First-principles data

According to rev-vdW-DF2, solid La2(C2H12B2N)6 (C2H12B2N has SMILES [BH3-][N+]([BH3-])(C)C) (molecular crystal, space group Pna21, 4 formula units per primitive cell, hypothetical packing copied from the Y analogue) has a mean bond length ⟨d(La–B)⟩ of 2.864 Å, a closest approach of carbon and hydrogen atoms in different molecules of 2.62 Å, a shortest intermolecular d(H···H) of 2.20 Å and a closest approach of boron and hydrogen atoms in different molecules of 2.96 Å.